First-principles data

| compound | symmetry | system | theory | remark | result |
|---|---|---|---|---|---|
| Pb$_{5}$SeTe$_{4}$ | C2/m | biaxially strained by +2% in the (010) plane | DFT-LDA | - | total energy per atom referenced to zero strain 7.504 meV/atom; mean biaxial stress (tension positive) 1.831 GPa |
| LiC$_{2}$HO$_{2}$ | P$\bar{1}$ | +1.5% axial strain in the [100] direction | DFT (PBEsol) | - | total energy per atom referenced to zero strain 0.210 meV/atom; σ$_{uniaxial}$ (tensile > 0) 0.505 GPa |
| Si$_{3}$C | Imm2 | biaxially strained by -1.5% in the (001) plane | CHGNet 0.3.0 (machine-learned potential) | - | total energy per atom referenced to zero strain 3.023 meV/atom; mean biaxial stress (tension positive) -1.765 GPa |
| InSe | C2/m | -1.5% uniaxial strain along [001] | rVV10 | doubtful: it relaxed to a cell whose proportions differ from the given one's by over 8% | total energy per atom referenced to zero strain 0.224 meV/atom; σ$_{uniaxial}$ (tensile > 0) -0.175 GPa |
| MgZrIrIn | F$\bar{4}$3m | -1.5% axial strain in the [110] direction | DFT (r2SCAN) | - | total energy per atom referenced to zero strain 1.777 meV/atom; σ$_{uniaxial}$ (tensile > 0) -2.092 GPa |
| Ga$_{4}$PAs$_{2}$Sb | I$\bar{4}$ | -1% axial strain in the [110] direction | SevenNet-0 (machine-learned potential) | - | total energy per atom referenced to zero strain 0.469 meV/atom; σ$_{uniaxial}$ (tensile > 0) -0.629 GPa |
| PtSnSeS2 | C2/m | -2.25% biaxial strain in the (010) plane | rVV10 | - | total energy per atom referenced to zero strain 4.249 meV/atom; mean biaxial stress (tension positive) -1.269 GPa |
| TiO2-II | Pbcn | +1.8% shear strain between [001] and [100] | DFT (r2SCAN) | - | total energy per atom referenced to zero strain 1.360 meV/atom; shear stress σ$_{s}$ 2.368 GPa |